crystal  system  method  remark  F 1s XPS chemical shift referenced to the F atom bonded to W in the free WF₆ molecule [eV]  initial-state contribution to the F 1s core-level shift relative to F bonded to W in gas-phase WF₆ [eV]  screening contribution to the F 1s binding energy shift with respect to F bound to W in gaseous WF₆ [eV]
a-HfO₂ (6.7 F/nm²)  F atom (bonded to W, and to Hf of the surface; one of 3 alike) of intact adsorbed WF6, coverage 0.84 per nm²  r2SCAN ΔSCF on r2SCAN+rVV10 geometries  not checked against measurements; one small patch, and a learned potential made the glass; the surface is metastable, as it has a lower form; a bond of the surface opens  -2.49  -1.24  -1.25